Compound  System  Method  Remark  Result
free-standing rhombohedral (R3) HfO2(111) slab with 3 cation layers  indices referred to a 5.1 × 5.1 × 5.1 Å cell, clean surfaces, faces labeled by the as-cut polarization  LDA on r2SCAN+rVV10 geometries  not checked against measurements; the film left that phase as it relaxed, and what it became depends on the search  slab energy in excess of the bulk crystal divided by the total area of both surfaces 1.255 J/m2; E − E(bulk monoclinic P21/c) 757.9 meV per cation; E_vac(P+ face) − E_vac(P− face) 0.00 eV
vacuum-separated Hf0.5Zr0.5O2 (001) slab containing 6 cation planes and constructed from the tetragonal structure (space group P42/nmc)  indices defined for lattice constants 3.6, 3.6, 5.2 Å, hafnium and zirconium occupying alternate planes, double-sided adsorption with 3 H2O per side in a 26 Å² cell  LDA on r2SCAN+rVV10 geometries  not checked against measurements; the film left that phase as it relaxed, and what it became depends on the search  surface excess energy per unit area relative to the parent crystal and gaseous H2O at 0 K, averaged over both sides -1.119 J/m2; energy with respect to the bulk monoclinic (P21/c) phase and isolated H2O at 0 K -213.8 meV per cation
a free-standing (001) film of 8 cation layers cut from tetragonal (P42/nmc) ZrO2  indexed on a 3.6 × 3.6 × 5.2 Å cell, with 2 × (O replaced by 2 F) on each face per 26 Å² cell  LDA on r2SCAN+rVV10 geometries  not checked against measurements; the film left that phase as it relaxed, and what it became depends on the search  surface excess energy per unit area, averaged over the top and bottom surfaces and referenced to the crystal and free HF and H2O at 0 K -1.430 J/m2; E_rel w.r.t. bulk monoclinic P21/c, HF(g) and H2O(g) at 0 K -233.6 meV per cation; reaction energy relative to the bare film per O replaced by 2 F, consuming HF and releasing H2O (negative if favorable) -2.495 eV; absolute value of the vacuum-level discontinuity across the film 0.01 eV